{"formula": "Sc2GaSn3", "case": "(001) film, about 8 Å thick (on the ordered crystal's own axes), with Ge for the outermost Sn", "xc": "DFT-r2SCAN", "remark": "doubtful", "electronic DOS in a window of about ±0.2 eV centered on the Fermi energy [states/eV per atom]": 0.840}
{"formula": "BaMgAu₂Zn", "case": "(100) slab, about 9 Å thick", "xc": "DFT-r2SCAN", "electronic DOS in a window of about ±0.2 eV centered on the Fermi energy [states/eV per atom]": 0.497}
{"formula": "Mg4Sc3Ag", "sg": "P4/mmm", "xc": "DFT-PBEsol", "electronic DOS in a window of about ±0.2 eV centered on the Fermi energy [states/eV per atom]": 0.931, "G_Hill [GPa]": 27.44, "polycrystalline Young's modulus (Hill) [GPa]": 70.50, "elastic stiffness coefficient c11 [GPa]": 73.46, "elastic stiffness coefficient c12 [GPa]": 44.55, "elastic stiffness coefficient c13 [GPa]": 48.80}
{"formula": "Sc₂Pd₂Ga", "sg": "Immm, orthorhombic", "xc": "DFT-PBEsol", "electronic DOS in a window of about ±0.2 eV centered on the Fermi energy [states/eV per atom]": 0.671}
{"formula": "ZrAuGa", "case": "(110) slab, about 13 Å thick, with Al for the outermost Ga", "xc": "DFT-PBEsol", "electronic DOS in a window of about ±0.2 eV centered on the Fermi energy [states/eV per atom]": 0.383}
{"formula": "PtB", "sg": "I4/mmm, tetragonal", "xc": "DFT-PBEsol", "electronic DOS in a window of about ±0.2 eV centered on the Fermi energy [states/eV per atom]": 0.092}
{"formula": "(112̄0)-oriented ZrTiNb₂N₄ surface", "sg": "P3m1, trigonal", "case": "7.5 Å film", "xc": "MS-B86bl", "electronic DOS in a window of about ±0.2 eV centered on the Fermi energy [states/eV per atom]": 0.567}
{"formula": "(100)-oriented SrAuGa₂Sn surface", "sg": "Imm2, orthorhombic", "case": "8.7 Å film", "xc": "DFT (LDA)", "remark": "doubtful", "electronic DOS in a window of about ±0.2 eV centered on the Fermi energy [states/eV per atom]": 0.551}
{"formula": "(100)-oriented FeNbGe₂ surface", "sg": "P4/nmm, tetragonal", "case": "3.6 Å film", "xc": "DFT-PBEsol", "electronic DOS in a window of about ±0.2 eV centered on the Fermi energy [states/eV per atom]": 0.816, "spin polarisation in the vicinity of the Fermi level [%]": -5.25, "highest spin moment of any atom [Bohr magnetons]": 1.383}
{"formula": "(100)-oriented BaIrCu surface", "sg": "C2/m, monoclinic", "case": "21.2 Å film", "xc": "MS1", "electronic DOS in a window of about ±0.2 eV centered on the Fermi energy [states/eV per atom]": 0.377}
{"formula": "(110)-oriented WMoSi₂ surface", "sg": "P4mm, tetragonal", "case": "13.4 Å film", "xc": "optB86b-vdW", "electronic DOS in a window of about ±0.2 eV centered on the Fermi energy [states/eV per atom]": 0.465}
{"formula": "Au₂Cu₈Ge", "case": "(100) slab, about 13 Å thick (on the ordered crystal's own axes), with Hg for the outermost Au", "xc": "DFT-HSE06", "electronic DOS in a window of about ±0.2 eV centered on the Fermi energy [states/eV per atom]": 0.295}
{"formula": "(112̄0)-oriented Ta₃NbC₂N₂ surface", "sg": "P6̄m2, hexagonal", "case": "7.4 Å film", "xc": "N12", "electronic DOS in a window of about ±0.2 eV centered on the Fermi energy [states/eV per atom]": 0.614}
{"formula": "(101̄0)-oriented RuCoNi₂ surface", "sg": "R3̄m, rhombohedral", "case": "6.6 Å film", "xc": "DFT-HSE06", "electronic DOS in a window of about ±0.2 eV centered on the Fermi energy [states/eV per atom]": 0.368, "spin polarisation in the vicinity of the Fermi level [%]": -27.04, "highest spin moment of any atom [Bohr magnetons]": 2.306}
{"formula": "(100)-oriented Fe₇Ni₃ surface", "sg": "C2/m, monoclinic", "case": "18.8 Å film", "xc": "DFT-r2SCAN", "electronic DOS in a window of about ±0.2 eV centered on the Fermi energy [states/eV per atom]": 0.822, "spin polarisation in the vicinity of the Fermi level [%]": -67.95, "highest spin moment of any atom [Bohr magnetons]": 3.110}
{"formula": "Sr₂Cu₃Al₆", "case": "(101̄0) slab, about 13 Å thick (on the ordered crystal's own axes), with Ni for the outermost Cu", "xc": "DFT-PBEsol", "electronic DOS in a window of about ±0.2 eV centered on the Fermi energy [states/eV per atom]": 0.455}
{"formula": "Y₂ZnIn", "sg": "Fm3̄m, cubic", "xc": "WC", "electronic DOS in a window of about ±0.2 eV centered on the Fermi energy [states/eV per atom]": 0.753, "average Fermi velocity [10⁵ m/s]": 3.137}
{"formula": "SnGe₄C", "sg": "Cm, monoclinic", "xc": "EV93", "electronic DOS in a window of about ±0.2 eV centered on the Fermi energy [states/eV per atom]": 0.095}
{"formula": "(112̄0)-oriented BaPdP surface", "sg": "P6₃/mmc, hexagonal", "case": "8.3 Å film", "xc": "DFT-PBEsol", "electronic DOS in a window of about ±0.2 eV centered on the Fermi energy [states/eV per atom]": 0.782}
{"formula": "(100)-oriented PdPtGe surface", "sg": "I4̄m2, tetragonal", "case": "6.0 Å film", "xc": "DFT-r2SCAN", "electronic DOS in a window of about ±0.2 eV centered on the Fermi energy [states/eV per atom]": 0.280}
{"formula": "MgZrZn₂", "case": "(110) slab, about 12 Å thick, with Ag for the outermost Mg", "xc": "DFT-r2SCAN", "electronic DOS in a window of about ±0.2 eV centered on the Fermi energy [states/eV per atom]": 0.543}
{"formula": "(101)-oriented Ba₉Ga₄ surface", "sg": "I4/m, tetragonal", "case": "10.4 Å film", "xc": "r²SCAN+SOC", "electronic DOS in a window of about ±0.2 eV centered on the Fermi energy [states/eV per atom]": 0.902}
{"formula": "YCoGe₂", "sg": "Cmcm, orthorhombic", "xc": "r²SCAN+rVV10", "electronic DOS in a window of about ±0.2 eV centered on the Fermi energy [states/eV per atom]": 0.438}
{"formula": "(100)-oriented TaTi₂Si₃ surface", "sg": "P2/m, monoclinic", "case": "8.4 Å film", "xc": "TM", "electronic DOS in a window of about ±0.2 eV centered on the Fermi energy [states/eV per atom]": 0.733}
{"formula": "(101̄1)-oriented IrRh₄ surface", "sg": "R3̄m, rhombohedral", "case": "9.3 Å film", "xc": "N12", "electronic DOS in a window of about ±0.2 eV centered on the Fermi energy [states/eV per atom]": 1.477}
{"formula": "(101)-oriented Mg₄Au₅Al surface", "sg": "P4/mmm, tetragonal", "case": "12.7 Å film", "xc": "DFT-PBEsol", "remark": "doubtful", "electronic DOS in a window of about ±0.2 eV centered on the Fermi energy [states/eV per atom]": 0.294}
{"formula": "TaNb₂Si₂", "sg": "P4/mbm, tetragonal", "xc": "HSE12", "electronic DOS in a window of about ±0.2 eV centered on the Fermi energy [states/eV per atom]": 0.428}
{"formula": "(101̄0)-oriented PdAg₃ surface", "sg": "P6₃/mmc, hexagonal", "case": "9.8 Å film", "xc": "DFT-r2SCAN", "remark": "doubtful", "electronic DOS in a window of about ±0.2 eV centered on the Fermi energy [states/eV per atom]": 0.325}
{"formula": "(101)-oriented V₃W₂Al surface", "sg": "P4/mmm, tetragonal", "case": "11.7 Å film", "xc": "DFT-HSE06", "electronic DOS in a window of about ±0.2 eV centered on the Fermi energy [states/eV per atom]": 0.632}
{"formula": "RhPt₃In", "sg": "Cmcm, orthorhombic", "xc": "OFR2", "electronic DOS in a window of about ±0.2 eV centered on the Fermi energy [states/eV per atom]": 0.987}
{"formula": "(110)-oriented Ta₂CN surface", "sg": "Cmc2₁, orthorhombic", "case": "8.2 Å film", "xc": "DFT-HSE06", "electronic DOS in a window of about ±0.2 eV centered on the Fermi energy [states/eV per atom]": 0.193}
{"formula": "(100)-oriented Sr₃Al₂SnGe surface", "sg": "Imm2, orthorhombic", "case": "6.5 Å film", "xc": "DFT-PBEsol", "electronic DOS in a window of about ±0.2 eV centered on the Fermi energy [states/eV per atom]": 0.603}